Calculated properties

We ran GGA-PBEsol on Na<sub>2</sub>Mn<sub>3</sub>VO<sub>8</sub> [No. 166] (under 8 GPa) and found that its volume is 10.1 Å³/atom.